DFT results

formula & symmetry & case & method & remark & result \\
\hline
tetragonal ordered GaSb$_{0.75}$As$_{0.25}$ & I-42m & Si substituting for Ga & HSE06 & - & trap level E$_{t}$ − E$_{v}$ (1+/0) 0.87 eV; trap depth E$_{c}$ − E$_{t}$ (1+/0) 0.00 eV \\
CdGeN2 & I-42d & N vacancy & DD-RSH-CAM & further charges may be stable & trap level E$_{t}$ − E$_{v}$ (3+/1+) 0.90 eV; trap depth E$_{c}$ − E$_{t}$ (3+/1+) 1.34 eV; trap level E$_{t}$ − E$_{v}$ (1+/0) 2.23 eV; trap depth E$_{c}$ − E$_{t}$ (1+/0) 0.02 eV \\
triclinic O12 Sc2 Se4 Sr1 & P-1 & native O interstitial & r2SCAN with HSE06 band edges & further charges may be stable & trap level E$_{t}$ − E$_{v}$ (0/2-) 3.17 eV; trap depth E$_{c}$ − E$_{t}$ (0/2-) 2.46 eV \\
Ge-I & - & Si–vacancy pair & r2SCAN & - & trap level E$_{t}$ − E$_{v}$ (1-/2-) 0.26 eV; trap level E$_{t}$ − E$_{v}$ (2-/3-) 0.43 eV \\